Computed values

LAK on r²SCAN geometries predicts that a Zn atom (bonded to 5 O; 3.43 Å from the defect) at an O vacancy holding one H (charge -1; as H on metal; the missing O was bonded to 1 Ga and 3 Zn; nearest metals Zn at 1.7 Å, Ga at 2.1 Å, Zn at 2.5 Å, Zn at 2.8 Å and In at 2.8 Å) in a-In–Ga–Zn–O with cation ratio In:Ga:Zn = 2:1:2 (remark: such values missed their lab check; a learned potential made the glass; it may ionize in a larger cell; metals trap two of the electrons, and in HSE06 such forms are almost never as stable as charge +1) has a ⁶⁷Zn NQCC (C_Q) of 9.8 MHz.
r²SCAN with semicore states predicts that a Zn atom (bonded to 4 O at 1.91 to 2.12 Å) in a-In–Ga–Zn–O with cation ratio In:Ga:Zn = 5:1:3 (defect-free quenched configuration #6) (remark: such values missed their lab check; a learned potential made the glass) has a ⁶⁷Zn NQCC (C_Q) of 26.1 MHz.
r²SCAN with semicore states predicts that a Zn atom (bonded to 4 O at 1.90 to 2.13 Å) in a-In–Ga–Zn–O with cation ratio In:Ga:Zn = 5:1:6 (defect-free quenched configuration #5) (remark: such values missed their lab check; a learned potential made the glass) has a ⁶⁷Zn NQCC (C_Q) of 25.3 MHz.
r²SCAN predicts that a Zn atom (bonded to 3 O; to 4 O without the defect; 4.00 Å from the defect) at an O vacancy holding one H (charge +1; as H on metal; the missing O was bonded to 1 In and 3 Zn; nearest metals In at 1.8 Å, Zn at 2.1 Å, Zn at 2.2 Å, Zn at 2.2 Å and In at 3.3 Å) in amorphous ternary oxide containing indium and zinc in a mole ratio of 1 to 3 (remark: such values missed their lab check; a learned potential made the glass) has a ⁶⁷Zn NQCC (C_Q) of 41.3 MHz and a quadrupolar asymmetry parameter η_Q of 0.76.